Computed values

Within DFT-LDA, a magnesium atom occupying a gallium lattice site (MgGa) (site 2 of 4) in Ga4N3P [P3m1] (1 in every 16 substituted) (remark: doubtful: it includes the strain energy of another functional's geometry) is found to have a substitutional energy of -1.3 eV.